Calculated properties

compound, case, functional, remark, result
RuO3(a) → RuO2(a) + O(a) on the Ru(0001) surface with a preadsorbed oxygen density of 9.8 atoms/nm², surface cell area 1.02 nm², harmonic transition-state theory on rev-vdW-DF2, this method missed its lab check on clean surfaces' barriers, "log10 of the forward rate constant in s⁻¹ (200 °C) 8.7; log10 of the forward rate constant in s⁻¹ (300 °C) 9.5; log10 of the forward rate constant in s⁻¹ (400 °C) 10.1; log10 of the backward rate constant in s⁻¹ (300 °C, per site at unit coverages) 6.7"
MoO2Cl2* → MoO2Cl* + Cl* on Mo(110) precovered with 23.2 B/nm², surface cell area 1.12 nm², harmonic transition-state theory on optB88-vdW//rev-vdW-DF2, "the same calculation in rev-vdW-DF2 missed its lab check on clean surfaces' barriers; may be too fast, as any rise to the separated fragments isn't counted", log10 of the forward rate constant in s⁻¹ (200 °C) 6.9; log10 of the forward rate constant in s⁻¹ (300 °C) 7.8; log10 of the forward rate constant in s⁻¹ (400 °C) 8.5; log10 of the reaction probability per collision from the gas (300 °C) 0.0